When an O vacancy in amorphous Ga-Zn oxide (Ga:Zn = 2:1) is calculated with HSE06 (relaxed in HSE06) (remark: a learned potential made the glass; not checked against measurements; the RPA puts such levels lower in energy), the standard deviation over sites of the transition level (+2/0) is 0.30 eV, the standard deviation over sites of the transition level (+2/0, after any downhill hop at each charge) is 0.35 eV and the standard deviation over sites of the transition level (+2/0, with both charges kept at one site) is 0.29 eV.

When interstitial H in amorphous In-Ga-Zn oxide (In:Ga:Zn = 2:1:1) is calculated with HISS (remark: a learned potential made the glass; not checked against measurements), the standard deviation over sites of the transition level (+1/-1, counting only the hydride at -1) is 0.19 eV.

We ran HISS on hydrogen interstitial in a-InGaZnO4 (remark: a learned potential made the glass; not checked against measurements; some of its traps are shallow in r2SCAN, and may ionise in a larger cell) and found that its standard deviation over sites of the transition level (+1/-1) is 0.24 eV and its standard deviation over sites of the transition level (+1/-1, after any downhill hop at each charge) is 0.23 eV.

We ran DD-PBE0 on a-InGaZnO (In:Ga:Zn = 5:1:6) with one O atom replaced by N (remark: a learned potential made the glass; not checked against measurements, and a related check on crystals missed) and found that its standard deviation over sites of the transition level (+1/-1) is 0.31 eV and its standard deviation over sites of the transition level above valence band (+1/-1) is 0.31 eV.

We ran r2SCAN on a-InGaZnO (In:Ga:Zn = 4:2:3) with one O atom replaced by N (remark: a learned potential made the glass; not checked against measurements, and a related check on crystals missed) and found that its standard deviation over sites of the transition level (+1/-1) is 0.18 eV and its standard deviation over sites of the transition level above valence band (+1/-1) is 0.20 eV.

When single hydrogen atom at an oxygen vacancy site in amorphous In-Ga-Zn oxide, cation ratio In:Ga:Zn = 1:4:1 is calculated with HSE06 (remark: a learned potential made the glass; not checked against measurements; the RPA puts such levels lower in energy; some of its traps are shallow in r2SCAN, and may ionise in a larger cell), the standard deviation over sites of the transition level (+1/-1) is 0.25 eV and the standard deviation over sites of the transition level (+1/-1, after any downhill hop at each charge) is 0.24 eV.

We ran HISS on O-vacancy defect in a-In-Ga-Zn-O of metal composition In:Ga:Zn = 2:1:3 (atomic) (remark: a learned potential made the glass; not checked against measurements; leaves out sites that trap nothing; some of its traps are shallow in r2SCAN, and may ionise in a larger cell) and found that its standard deviation over sites of the transition level (+2/0) is 0.40 eV, its standard deviation over sites of the transition level (+2/0, after any downhill hop at each charge) is 0.32 eV and its standard deviation over sites of the transition level (+2/0, with both charges kept at one site) is 0.34 eV.

When vacant O site in amorphous In–Zn oxide (In:Zn = 5:1) is calculated with HISS (remark: a learned potential made the glass; not checked against measurements; leaves out sites that trap nothing; some of its traps are shallow in r2SCAN, and may ionise in a larger cell), the standard deviation over sites of the transition level (+2/0) is 0.58 eV, the standard deviation over sites of the transition level (+2/0, after any downhill hop at each charge) is 0.49 eV and the standard deviation over sites of the transition level (+2/0, with both charges kept at one site) is 0.49 eV.

When interstitial hydrogen in amorphous indium gallium zinc oxide (In:Ga:Zn = 4:1:1) is calculated with HSE06 (remark: a learned potential made the glass; not checked against measurements; the RPA puts such levels lower in energy; some of its traps are shallow in r2SCAN, and may ionise in a larger cell), the standard deviation over sites of the transition level (+1/-1) is 0.20 eV and the standard deviation over sites of the transition level (+1/-1, after any downhill hop at each charge) is 0.19 eV.

We ran HSE06 (relaxed in HSE06) on interstitial O in amorphous In-Ga-Zn oxide (In:Ga:Zn = 3:2:1) (remark: a learned potential made the glass; not checked against measurements, and a related check on crystals missed) and found that its standard deviation over sites of the transition level (0/-2) is 0.16 eV, its standard deviation over sites of the transition level (0/-1) is 0.34 eV, its standard deviation over sites of the transition level (-1/-2) is 0.22 eV, its standard deviation over sites of the transition level above valence band (0/-2) is 0.17 eV, its standard deviation over sites of the transition level above valence band (0/-1) is 0.34 eV and its standard deviation over sites of the transition level above valence band (-1/-2) is 0.24 eV.

When a V_O+2H complex in a-InGaZnO (In:Ga:Zn = 1:2:1) is calculated with HISS (remark: a learned potential made the glass; not checked against measurements), the standard deviation over sites of the transition level (+2/0) is 0.19 eV and the standard deviation over sites of the transition level (+2/0, after any downhill hop at each charge) is 0.24 eV.

When N on O's site in amorphous In2O3 is calculated with HSE06 (relaxed in HSE06) (remark: a learned potential made the glass; not checked against measurements, and a related check on crystals missed), the standard deviation over sites of the transition level (+1/-1) is 0.23 eV, the standard deviation over sites of the transition level (+1/0) is 0.41 eV, the standard deviation over sites of the transition level (0/-1) is 0.41 eV, the standard deviation over sites of the transition level above valence band (+1/-1) is 0.26 eV, the standard deviation over sites of the transition level above valence band (+1/0) is 0.42 eV and the standard deviation over sites of the transition level above valence band (0/-1) is 0.41 eV.

We ran HSE06 (relaxed in HSE06) on an O vacancy holding two H in amorphous Ga-Zn oxide (Ga:Zn = 1:1) (remark: a learned potential made the glass; not checked against measurements; the RPA puts such levels lower in energy) and found that its standard deviation over sites of the transition level (+2/0) is 0.28 eV and its standard deviation over sites of the transition level (+2/0, after any downhill hop at each charge) is 0.19 eV.

When vacant O site in amorphous In–Ga oxide (In:Ga = 1:2) is calculated with DD-PBE0 (remark: a learned potential made the glass; not checked against measurements; some of its traps are shallow in r2SCAN, and may ionise in a larger cell), the standard deviation over sites of the transition level (+2/0) is 0.49 eV, the standard deviation over sites of the transition level (+2/0, after any downhill hop at each charge) is 0.40 eV and the standard deviation over sites of the transition level (+2/0, with both charges kept at one site) is 0.41 eV.

We ran HSE06 on N on O's site in amorphous In-Ga-Zn oxide (In:Ga:Zn = 2:1:2) (remark: a learned potential made the glass; not checked against measurements, and a related check on crystals missed; a single hole may be bound too weakly) and found that its standard deviation over sites of the transition level (+1/0) is 0.41 eV, its standard deviation over sites of the transition level (0/-1) is 0.36 eV, its standard deviation over sites of the transition level above valence band (+1/0) is 0.43 eV and its standard deviation over sites of the transition level above valence band (0/-1) is 0.37 eV.

We ran r2SCAN on a-InGaZnO (In:Ga:Zn = 2:2:1) with one O atom replaced by Cl (remark: a learned potential made the glass; not checked against measurements; some of its traps are shallow in r2SCAN, and may ionise in a larger cell) and found that its standard deviation over sites of the transition level (+1/-1) is 0.24 eV.